{"compound": "H6InGaN2F6", "space_group": "Cm", "method": "GGA-PBEsol", "energy of mixing from H3GaNF3 and H3InNF3 in the Aem2 structure [meV/atom]": -1.056}